Compound & Space group & System & Theory & Remark & Result \\
\hline
ion-pair production in the gas phase (e + OsO$_{2}$F$_{2}$ → OsO$_{2}$F⁺ + F⁻ + e) & - & - & r2SCAN-D4//ωB97X-D3(BJ) & not checked against measurements & E$_{th}$ (thermochemical, 0 K) 10.43 eV \\
rutile TiO2 with 1 Sc for Ti and 1 V for Ti in 8 formula units & - & lowest arrangement found, stress-free, space group P1, the ideal rutile cell's axes a ≤ b & DFT (LDA) & not checked against measurements; the cell is polar, so this may be a frozen ferroelectric's response; undoped rutile TiO2 comes out much too soft; includes local shifts around the defects & ionic polarization calculated from formal charges 14.2 μC/cm² \\
Hf2Si & I4/mcm & off-center N on Si's site & r2SCAN + defect scattering theory & not checked against measurements & average residual resistivity per at.% over crystal directions, dilute limit 14.4 μΩ cm per at.%; specific residual resistivity along the a axis (dilute limit) 16.7 μΩ cm per at.%; c-axis residual resistivity per atomic percent in the dilute limit 9.82 μΩ cm per at.% \\
rs-MgO (16-f.u. supercell, 1 Mg replaced with Be) & - & (001) film at +2% biaxial strain, space group Cm, pseudocubic axes a ≤ b, single domain at 0 K and fixed strain & DFT (LDA) & the same calculation in r2SCAN+rVV10 missed its lab check; r2SCAN+rVV10 misses the rise in permittivity seen in real (Be,Mg)O films & mean zero-frequency dielectric permittivity ε(0) 10.8; zero-frequency dielectric constant for E ⊥ film plane 8.78; ε$_{s}$ along a 11.8; static permittivity in the b direction 11.8; static permittivity ε$_{c}$ 8.79 \\
bimolecular gas-phase exchange TaCl$_{5}$ + SiH(CH$_{3}$)$_{3}$ → TaHCl$_{4}$ + SiCl(CH$_{3}$)$_{3}$ & - & - & PW6B95-D3(BJ)//ωB97X-D3(BJ) & not checked against measurements & ΔH‡(298 K) relative to separated reactants on the singlet surface 42.1 kJ mol⁻¹ \\
TiSi$_{2}$ (titanium disilicide) & Fddd & indium diffusing by the vacancy mechanism, on the Si sublattice, in a pair with one Si vacancy, cell setting with a < b < c & RPBE on r2SCAN geometries & the same calculation in r2SCAN missed its lab check & E$_{a}$ for diffusion at constant c$_{v}$ 0.47 eV \\
isolated Ga⁰–Zr⁰ atom pair & - & lowest-lying state found, measured from the free-atom dissociation limit & scalar-relativistic LDA & not checked against measurements & potential energy of interaction with the atoms 0.3 Å apart 7937.8 eV; potential energy of interaction with the atoms 0.35 Å apart 5344.9 eV; potential energy of interaction with the atoms 0.4 Å apart 3709.5 eV; potential energy of interaction with the atoms 0.45 Å apart 2641.7 eV; potential energy of interaction with the atoms 0.5 Å apart 1943.7 eV; potential energy of interaction with the atoms 0.6 Å apart 1062.9 eV \\
amorphous In-Ga-Zn oxide (In:Ga:Zn = 1:1:4) & - & Ga atom (neighbours O at 1.83, 1.85, 1.86 and 1.87 Å; nearest metal Ga at 2.99 Å), defect-free, quenched sample 3 & DFT-r2SCAN & not checked against measurements; a learned potential made the glass & initial-state ΔBE(Ga 1s) vs. the Ga mean in the defect-free film -0.06 eV \\
2×1 reconstruction of Si(100) saturated with one H per dimer atom, compared against amorphous SiO$_{2}$ carrying 4.1 OH per nm² & - & initial uptake of bis(ethylbenzene)molybdenum with no inhibitor, precursor pressure of 10 Pa & transition-state theory on HSE06-D3(BJ)//r2SCAN+rVV10 (no better than guessing on published processes) & r2SCAN+rVV10 missed its lab check on sticking probabilities; first steps on ideal surfaces, not a film's selectivity; one patch of a glass that a learned potential made; the limits are for a further step that takes 1 s or no time; the slab has a lower form; this approach missed its lab check on selectivity; uptake on H-terminated Si is rough; uptake on SiO2 is rough & lower bound on log10 of the ratio of the uptake rate on H-terminated Si to that on SiO$_{2}$ at 150 °C -12.7; lower bound on log10 of the ratio of the uptake rate on H-terminated Si to that on SiO$_{2}$ at 250 °C -12.8; lower bound on log10 of the ratio of the uptake rate on H-terminated Si to that on SiO$_{2}$ at 350 °C -11.0; upper bound on log₁₀[r$_{uptake}$(H-terminated Si)/r$_{uptake}$(SiO$_{2}$)] at T = 150 °C -5.3; upper bound on log₁₀[r$_{uptake}$(H-terminated Si)/r$_{uptake}$(SiO$_{2}$)] at T = 250 °C -1.6; upper bound on log₁₀[r$_{uptake}$(H-terminated Si)/r$_{uptake}$(SiO$_{2}$)] at T = 350 °C 0.9 \\
bare TiN(100) surface & - & reaction MoO2Cl2 → MoO2Cl* + Cl* at a full inhibitor layer of benzotriazole (bound by benzotriazole → C6H4N3* + ½ H2; 5.0 per nm²), 1.78 nm² supercell & rev-vdW-DF2//r2SCAN+rVV10 & not checked against measurements; its electronic state is in doubt & saddle-point energy relative to the isolated reactants 2.59 eV; barrier height measured from the adsorbed state 3.00 eV; change in transition-state energy due to the inhibitor (inhibited − uninhibited, most favorable site on each) 5.84 eV \\
hydroxylated monoclinic ZrO2(-111), with 4.5 bridging OH per nm² & - & O atom (bonded to C, and to Zr of the surface) of intact adsorbed Mo(CO)6, coverage 0.75 per nm² & r2SCAN+rVV10 & - & d(O–C) 1.15 Å; O–Zr bond length to the surface 2.61 Å; perpendicular height above the outermost heavy atom of the adsorbate-free substrate 0.9 Å \\
wurtzite aluminum nitride & P6$_{3}$mc & ruthenium at the aluminum position, 1E20 defects/cc, defect charge +1, free-carrier scattering off & HSE06 (partly with r2SCAN force constants) + T-matrix and Boltzmann transport & the same calculation in r2SCAN missed its lab check on dopants that give free carriers; the defect's scattering is probably a little low; from a small supercell, whose images affect the defect strongly & κ$_{L}$ (⊥ c, 300 K) 132 W/(m K); lattice thermal conductivity along the c axis at 300 K 130 W/(m K) \\